DFT results

Hf2TaNbCr2N6 (space group C2) was studied in HISS (remark: doubtful), where its mixing enthalpy with respect to C2/m HfNbCrN3 and C2/m HfTaCrN3 equals -10.22 meV atom⁻¹.